Calculated properties

Within r2SCAN-D4/SMD//B3LYP-D4, the aqueous cleavage of the Si-N bond of Si(NH2)2(OH)-NH2 (a cluster model of silicon nitride) by HF2⁻ (3 further explicit waters, etchant at 1 mol/L, associative path) (remark: this method missed its lab check; the change with temperature is unreliable; ωB97M-V's Si-N barriers are far below those from measured etch rates) is found to have a base-10 logarithm of the per-bond Eyring rate in s⁻¹ at 80 °C and an etchant concentration of 1 mol L⁻¹ of 7.4.
the splitting of MoO<sub>2</sub>(OH)-OMoO<sub>2</sub>OH (MoO<sub>3</sub> model cluster) at the Mo–O bond by H<sub>2</sub>O<sub>2</sub> (its O–O bond remaining unbroken) under aqueous conditions (3 further explicit waters, etchant at 1 mol/L, a path on which the metal first binds the new group) was studied in PBE0-D3(BJ)/SMD//B3LYP-D4 (remark: this method missed its lab check; the change with temperature is unreliable; the metal has fewer neighbors than in many solids, so may react far more easily than its film; the metal may hold too few waters; ωB97M-V's barriers on metals are below measured ones; forms with a further bridge, which can be much lower, were left out), where its base-10 logarithm of the per-bond Eyring rate in s⁻¹ at 80 °C and an etchant concentration of 1 mol L⁻¹ equals 5.6.
the aqueous cleavage of the Si-N bond of Si(NH2)2F-NHSiH3 (a cluster model of silicon nitride) by HF (2 further explicit waters, etchant at 1 mol/L, associative path) was studied in r2SCAN-D4/SMD//B3LYP-D4 (remark: this method missed its lab check; the change with temperature is unreliable; probably overstates the barrier, as another protonated group would leave first; ωB97M-V's Si-N barriers are far below those from measured etch rates), where its base-10 logarithm of the per-bond Eyring rate in s⁻¹ at 80 °C and an etchant concentration of 1 mol L⁻¹ equals 5.6.
Sc-O bond breaking by F⁻(aq) in Sc<sub>2</sub>O<sub>3</sub> modeled as a Sc(OH)<sub>2</sub>(H<sub>2</sub>O)-OSc(OH)<sub>2</sub>(H<sub>2</sub>O) cluster (3 further explicit waters, etchant at 1 mol/L, a path on which the metal first binds the new group) was studied in ωB97M-V/C-PCM//B3LYP-D4 (remark: this method missed its lab check; the change with temperature is unreliable; the metal has fewer neighbors than in many solids, so may react far more easily than its film; the metal may hold too few waters; ωB97M-V's barriers on metals are below measured ones; forms with a further bridge, which can be much lower, were left out), where its base-10 logarithm of the per-bond Eyring rate in s⁻¹ at 80 °C and an etchant concentration of 1 mol L⁻¹ equals 4.7.
Within ωB97M-V/C-PCM//B3LYP-D4, the aqueous cleavage of the Ga-As bond of Ga(OH)2(H2O)-AsH2 (a cluster model of GaAs) by H2SO4 (3 further explicit waters, etchant at 1 mol/L, its parts already together, a path on which the metal first binds the new group) (remark: this method missed its lab check; the change with temperature is unreliable; the metal has fewer neighbors than in many solids, so may react far more easily than its film; the metal may hold too few waters; ωB97M-V's barriers on metals are below measured ones) is found to have a per-bond log10 TST rate (rate in s⁻¹) for 1 M preassociated etchant at T = 80 °C of -0.1 and a per-bond log10 TST rate (rate in s⁻¹) for 1 M preassociated etchant at T = 160 °C of 2.3.
the oxidative attack of H<sub>2</sub>O<sub>2</sub> on the Si–Si bond of Si(OH)F<sub>2</sub>–SiH<sub>3</sub> (a cluster representing silicon) in water (3 further explicit waters, etchant at 1 mol/L, multistep oxidation) was studied in DLPNO-CCSD(T)/CBS//B3LYP-D4 plus ωB97M-V/SMD solvation (remark: this method missed its lab check; the change with temperature is unreliable), where its base-10 logarithm of the per-bond Eyring rate in s⁻¹ at 80 °C and an etchant concentration of 1 mol L⁻¹ equals -0.5.
the aqueous reaction of the HF<sub>2</sub>⁻ ion with Y(OH)<sub>2</sub>(H<sub>2</sub>O)–OSi(OH)<sub>3</sub> (a molecular model of yttrium silicate) to cleave the Y–O linkage (3 further explicit waters, etchant at 1 mol/L, a path on which the metal first binds the new group) was studied in LC-ωPBE-D3(BJ)/SMD//B3LYP-D4 (remark: this method missed its lab check; the change with temperature is unreliable; the metal has fewer neighbors than in many solids, so may react far more easily than its film; the metal may hold too few waters; ωB97M-V's barriers on metals are below measured ones; forms with a further bridge, which can be much lower, were left out), where its base-10 logarithm of the per-bond Eyring rate in s⁻¹ at 80 °C and an etchant concentration of 1 mol L⁻¹ equals 6.6.
Within PBE0-D3(BJ)/SMD//B3LYP-D4, Ta-O bond breaking by F⁻(aq) in Ta<sub>2</sub>O<sub>5</sub> modeled as a TaO(OH)<sub>2</sub>-OTaO(OH)<sub>2</sub> cluster (3 further explicit waters, etchant at 1 mol/L, a path on which the metal first binds the new group) (remark: this method missed its lab check; the change with temperature is unreliable; the metal has fewer neighbors than in many solids, so may react far more easily than its film; the metal may hold too few waters; ωB97M-V's barriers on metals are below measured ones; forms with a further bridge, which can be much lower, were left out) is found to have a base-10 logarithm of the per-bond Eyring rate in s⁻¹ at 80 °C and an etchant concentration of 1 mol L⁻¹ of 5.3.
Within PBE0-D3(BJ)/SMD//B3LYP-D4, the aqueous cleavage of the Ge-H bond of GeH(GeH3)(OH)-H (a cluster model of germanium) by water (3 further explicit waters, in pure water, direct path with no adduct) (remark: this method missed its lab check; the change with temperature is unreliable; ωB97M-V's barriers for Ge and SiGe are far above those from measured etch rates) is found to have a decadic logarithm of the Eyring–Polanyi rate per bond in s⁻¹ at 80 °C in neat water of -10.7 and a decadic logarithm of the Eyring–Polanyi rate per bond in s⁻¹ at 160 °C in neat water of -7.9.
Within r2SCAN-D4/SMD//B3LYP-D4, the aqueous cleavage of the Si-O bond of Si(C3H7)(OH)2-OSiH3 (a cluster model of a low-k film or a silane's monolayer) by water (3 further explicit waters, in pure water, associative path) (remark: this method missed its lab check; the change with temperature is unreliable) is found to have a decadic logarithm of the Eyring–Polanyi rate per bond in s⁻¹ at 80 °C in neat water of -3.6 and a decadic logarithm of the Eyring–Polanyi rate per bond in s⁻¹ at 160 °C in neat water of -2.4.
the aqueous-phase hydrolysis of the Si-O linkage by water in the SiF<sub>3</sub>-OSiF<sub>3</sub> cluster representing SiO<sub>2</sub> (3 further explicit waters, in pure water, associative path) was studied in r2SCAN-D4/SMD//B3LYP-D4 (remark: this method missed its lab check; the change with temperature is unreliable), where its decadic logarithm of the Eyring–Polanyi rate per bond in s⁻¹ at 80 °C in neat water equals 9.1 and its decadic logarithm of the Eyring–Polanyi rate per bond in s⁻¹ at 160 °C in neat water equals 8.4.
Within r2SCAN-D4/SMD//B3LYP-D4, the scission of the Si-N bond of Si(NH<sub>2</sub>)F<sub>2</sub>-NHSiH<sub>3</sub> (a Si3N4 model cluster) by OH⁻ in aqueous solution (3 further explicit waters, etchant at 1 mol/L, associative path) (remark: this method missed its lab check; the change with temperature is unreliable; ωB97M-V's Si-N barriers are far below those from measured etch rates) is found to have a base-10 logarithm of the per-bond Eyring rate in s⁻¹ at 80 °C and an etchant concentration of 1 mol L⁻¹ of 5.4.
Within PBE0-D3(BJ)/SMD//B3LYP-D4, the aqueous cleavage of the Si-O bond of Si(OH)3-OGe(OH)3 (a cluster model of SiGe's oxide) by water (helped by H3PO4) (3 further explicit waters, etchant at 1 mol/L, associative path) (remark: this method missed its lab check; the change with temperature is unreliable) is found to have a base-10 logarithm of the per-bond Eyring rate in s⁻¹ at 80 °C and an etchant concentration of 1 mol L⁻¹ of -0.3 and a base-10 logarithm of the per-bond Eyring rate in s⁻¹ at 160 °C and an etchant concentration of 1 mol L⁻¹ of -0.1.
the aqueous cleavage of the Si-Si bond of Si(SiH3)(PH2)(OH)-SiH3 (a cluster model of silicon with phosphorus) by HF (3 further explicit waters, etchant at 1 mol/L, associative path) was studied in r2SCAN-D4/SMD//B3LYP-D4 (remark: this method missed its lab check; the change with temperature is unreliable), where its base-10 logarithm of the per-bond Eyring rate in s⁻¹ at 80 °C and an etchant concentration of 1 mol L⁻¹ equals -2.4.
Within r2SCAN-D4/SMD//B3LYP-D4, the aqueous cleavage of the Si-O bond of Si(CH=CH2)(OH)2-OSiH3 (a cluster model of a low-k film or a silane's monolayer) by OH⁻ (3 further explicit waters, etchant at 1 mol/L, associative path) (remark: this method missed its lab check; the change with temperature is unreliable) is found to have a base-10 logarithm of the per-bond Eyring rate in s⁻¹ at 80 °C and an etchant concentration of 1 mol L⁻¹ of 4.4.
Within r2SCAN-D4/SMD//B3LYP-D4, the oxidative reaction of the ClO⁻ ion with the Ge–Ge linkage of Ge(GeH<sub>3</sub>)(OH)<sub>2</sub>–GeH<sub>3</sub> (a molecular model of germanium) in aqueous medium (3 further explicit waters, etchant at 1 mol/L, multistep oxidation) (remark: this method missed its lab check; the change with temperature is unreliable; ωB97M-V's barriers for Ge and SiGe are far above those from measured etch rates) is found to have a base-10 logarithm of the per-bond Eyring rate in s⁻¹ at 80 °C and an etchant concentration of 1 mol L⁻¹ of 5.1.